Computed values

We ran r2SCAN+SOC on the Rh-Bi compound RhBi<sub>4</sub> [P4/nbm] and found that its near-Fermi-level density of states (DOS, window half-width ≈ 0.2 eV) is 0.545 states/eV per atom. We ran DFT-PBEsol on the P<sub>As</sub> defect (site 1 of 2) in Cd<sub>2</sub>Sn<sub>2</sub>As<sub>3</sub>Sb [C2] (1-in-12 replacement) and found that its calculated ε(lowest unoccupied) − ε(highest occupied) is 0.000 eV. When the Y<sub>Ti</sub> defect in TiCoSi (titanium cobalt silicide) [P31m] (1-in-9 replacement) is calculated with DFT (r2SCAN), the near-Fermi-level density of states (DOS, window half-width ≈ 0.4 eV) is 0.630 states/eV per atom. We ran hybrid DFT (HSE06) on P substituting for C (site 1 of 2) in Nb4AlC3 [P63/mmc] (4.17% P) and found that its near-Fermi-level density of states (DOS, window half-width ≈ 0.4 eV) is 0.267 states/eV per atom. We ran DFT (r2SCAN) on Al2B2PSbAs2 [P1] and found that its calculated density is 4.186 g/cc, its average nearest-neighbor distance is 2.195 Å, its lattice parameter a is 7.036 Å, its unit-cell parameter b is 7.353 Å, its unit-cell parameter c is 7.452 Å and its mean interatomic distance between arsenic and its 4 nearest neighbouring atoms is 2.296 Å. We ran hybrid DFT (HSE06) on a (100) slab of Y<sub>2</sub>PdGe (yttrium palladium germanide) [P2<sub>1</sub>/m] (t<sub>film</sub> = 10.8 Å) and found that its work function is 3.10 eV. We ran DFT-PBEsol on N substituting for C in Hf4AuC2S [P-6m2] (1 in 8) and found that its ΔE<sub>sub</sub> is -1.56 eV. When the neutral Vac<sub>Al</sub> defect (site 5 of 5) in In<sub>3</sub>Al<sub>5</sub>N<sub>7</sub>P [P3m1] (48-atom cell, μ<sub>i</sub> = μ<sub>i</sub>(pure element)) is calculated with DFT-PBEsol, the formation energy is 0.50 eV. When the neutral Vac<sub>Pb</sub> defect in PbHfO<sub>3</sub> (lead hafnate) [Ima2] (30-atom cell, μ<sub>i</sub> = μ<sub>i</sub>(pure element)) is calculated with r2SCAN+rVV10, the formation energy is 4.43 eV. When Zn<sub>5</sub>In<sub>2</sub>Te<sub>8</sub> (zinc indium telluride) [I-4m2] is calculated with hybrid DFT (HSE06), the calculated density is 5.531 g/cc, the average nearest-neighbor distance is 2.663 Å, the lattice parameter a is 8.741 Å, the unit-cell parameter c is 12.39 Å and the mean interatomic distance between tellurium and its 3 nearest neighbouring atoms is 2.698 Å. We ran DFT-PBEsol on a neutral O vacancy (site 1 of 3) in WTi3O8 [C2/m] (36-atom cell) and found that its near-Fermi-level density of states (DOS, window half-width ≈ 0.4 eV) is 0.424 states/eV per atom, its net μ<sub>spin</sub> per cell is 0.000 μ_B and its maximum local spin moment is 0.000 μ_B. We ran v2-sregTM on a (100) slab of Pd-In compound Pd<sub>2</sub>In<sub>3</sub> [P4/mbm] (t<sub>film</sub> = 10.9 Å) and found that its near-Fermi-level density of states (DOS, window half-width ≈ 0.2 eV) is 0.437 states/eV per atom. We ran DFT (r2SCAN) on Gd substituting for Y in LaYRu2Si2 [P4mm] (1 in 4) (remark: doubtful: it includes the strain energy of another functional's geometry) and found that its ΔE<sub>sub</sub> is 0.17 eV. When Y<sub>3</sub>IrAl<sub>3</sub>SnGe [P3] is calculated with DFT (r2SCAN), the near-Fermi-level density of states (DOS, window half-width ≈ 0.4 eV) is 0.275 states/eV per atom. We ran MACE-MPA-0 (machine-learned potential) on CoPdGe<sub>2</sub>Si<sub>2</sub> [R3m] and found that its second-order elastic constant C<sub>44</sub> is 46.86 GPa, its isotropic Poisson ratio (VRH) is 0.382, its longitudinal wave velocity of the polycrystalline aggregate is 5.167 km s⁻¹, its isotropic aggregate V<sub>S</sub> is 2.259 km s⁻¹ and its Θ<sub>D</sub> (elastic) is 303.8 K. When the Hf-Rh-Sn compound Hf<sub>6</sub>RhSn<sub>2</sub> [P-62m] is calculated with DFT (r2SCAN), the lattice parameter a is 7.973 Å and the unit-cell parameter c is 3.448 Å. When the neutral Vac<sub>Se</sub> defect (site 2 of 5) in In<sub>7</sub>GaSe<sub>5</sub>S<sub>3</sub> [P3m1] (48-atom cell, μ<sub>i</sub> = μ<sub>i</sub>(pure element)) is calculated with HSE06+D3(BJ) (remark: doubtful: it includes the strain energy of another functional's geometry), the formation energy is 2.62 eV. We ran DFT-PBEsol on a (100) slab of YCo<sub>2</sub>Ge<sub>2</sub> (yttrium cobalt germanide) [I4/mmm] (t<sub>film</sub> = 7.8 Å) and found that its work function is 4.31 eV. When a (100) slab of Ti-Au compound Ti<sub>3</sub>Au<sub>4</sub> [I4/mmm] (t<sub>film</sub> = 8.4 Å) is calculated with DFT (r2SCAN), the near-Fermi-level density of states (DOS, window half-width ≈ 0.2 eV) is 0.723 states/eV per atom, the spin polarisation of the electronic states near the Fermi level is 2.73 % and the maximum local spin moment is 1.436 μ_B. When the neutral Ge<sub>Sn</sub> defect (site 3 of 5) in Si<sub>6</sub>GeSn<sub>5</sub> [Cm] (36-atom host supercell) is calculated with DFT (r2SCAN), the avg. 1NN radial relaxation around the defect (+ outward, − inward) is -0.129 Å and the largest displacement of a host atom is 0.167 Å. We ran hybrid DFT (HSE06) on Cd<sub>3</sub>HgSe<sub>4</sub> (cadmium mercury selenide) [Amm2] and found that its electron effective mass m* is 0.08 m_e. We ran r2SCAN+SOC on a (100) slab of Pd-Ag compound PdAg<sub>5</sub> [Cmmm] (t<sub>film</sub> = 8.1 Å) (remark: doubtful: it includes the strain energy of another functional's geometry) and found that its surface energy σ is 1.11 J/m^2. When a (11-20) slab of Ba<sub>3</sub>As (barium arsenide) [R-3m] (t<sub>film</sub> = 4.6 Å) is calculated with DFT-PBEsol, the work function is 2.21 eV. We ran MACE-MPA-0 (machine-learned potential) on the Co<sub>Mo</sub> defect in MoB (molybdenum monoboride) [C2/c] (1-in-14 replacement) and found that its ΔE<sub>sub</sub> is 0.91 eV.